Compound, Symmetry, System, Theory, Remark, Result
4H-SiC, P63mc, "vanadium (V, which isn't a vacancy) on Si's site next to a vacancy of C, 4H polytype, charge 0, spin 1/2, on the hexagonal site of C and the hexagonal site of Si, about Cs symmetry, nucleus: V with 3 C at 2.05 Å, part of the defect and with the most spin", hybrid DFT (HSE06), not checked against measurements, quadrupole coupling eQVzz/h of ⁵¹V 3.00 MHz; field-gradient asymmetry η 0.83
AlN, -, "substitutional Ga impurity at the Al site neighboring an Al vacancy defect, charge -1, spin 1, about C1 symmetry, nucleus: Al with 4 N at 1.86 to 1.89 Å, 1.89 Å from the atom with the most spin", hybrid DFT (HSE06), -, quadrupole coupling eQVzz/h of ²⁷Al 4.21 MHz; field-gradient asymmetry η 0.83; net spin on the atom (in its Voronoi cell) 0.004 electrons; net s spin on the atom (in its PAW sphere) -0.003 electrons; net p spin on the atom (in its PAW sphere) -0.004 electrons; net d spin on the atom (in its PAW sphere) 0.005 electrons